DFT results

Within PBEsol, the Al2C2Hf3V (11-20) surface (space group P3m1, trigonal) (4.7 Å thick layer) is found to have a surface energy of 2.47 J m⁻².

Within MS-PBEl, a neutral vacant Ti site (Va_{Ti}) (site 2 of 3) in Al9Mo3Ti4 (space group P4/mmm, tetragonal) (32-atom host supercell, chemical potentials taken from the elemental phases) (remark: doubtful: it includes the strain energy of another functional's geometry) is found to have an E_form of 1.78 eV.

Within LDA, a neutral vacant Hf site (Va_{Hf}) in Ba3Hf2O9Y (space group P-3m1, trigonal) (30 atoms/cell) is found to have a DOS within ~0.4 eV of EF of 0.985 states/eV per atom.

Within PBEsol, InLaMgSr (space group P4mm, tetragonal) is found to have an elastic Debye temperature θD of 196.7 K.

Within MACE-MPA-0 (machine-learned potential), TiCuSn4 (space group P4/mcc) is found to have a ΔHf of -0.08 eV per atom.

Within HSE06, Ba substituting for Rb (10-fold site) in Rb5CoTeO2 (space group P4/mmm) (1 in 20) is found to have a substitution energy of -0.40 eV.

TiMo2S3Se3 (space group Cm) was studied in HSEsol+SOC, where its theoretical energy gap equals 0.59 eV.

Al2As3Ga (space group P6_3mc, hexagonal) was studied in HSE06, where its theoretical energy gap equals 1.86 eV.

Within LDA (VWN), MoSSe (space group R3m, rhombohedral) is found to have a theoretical Eg (direct) of 1.676 eV.

Within HSE06, Zr substituting for Ta (Zr_{Ta}) in CrB-type BTa (1 in every 14 substituted) is found to have a substitution energy of 0.28 eV.

Within HSE03+SOC, the BaGe2Pd (11-20) surface (space group R-3m, rhombohedral) (4.3 Å thick layer) is found to have a work function φ of 2.96 eV.

A neutral Si-on-Al antisite in Zr3CuAl3Si2 (space group P31m) (54-atom cell) was studied in r2SCAN+SOC, where its DOS within ~0.4 eV of EF equals 0.368 states/eV per atom.

Within HSE06, SiO2 (space group C2) is found to have a theoretical largest Eg near the Fermi energy of 7.488 eV and a theoretical energy gap between occupied and unoccupied states of 7.488 eV. As measured, SiO2 (amorphous, fused silica) has a band gap of 8.9 eV.

Within r²SCAN, As substituting for Sn (As_{Sn}) in CaSn2Y (space group P4/mmm, tetragonal) (1 in every 16 substituted) is found to have a DOS within ~0.4 eV of EF of 0.555 states/eV per atom.

Within r2SCAN+SOC, the AgAlY (10-10) surface (space group P-62m, hexagonal) (6.2 Å thick layer) is found to have a work function φ of 3.02 eV.

Within PBEsol, CsF4Rb (space group Cmmm, orthorhombic) is found to have an aggregate shear-wave velocity VS of 1.760 km s⁻¹ and an elastic Debye temperature θD of 216.2 K.